DFT results

Compound & Space group & Method & Mean Cu-site bond distance (CN = 3) [angstrom] \\
\hline
Mg$_{2}$CuN$_{2}$ & C2/m & r2SCAN & 1.934 \\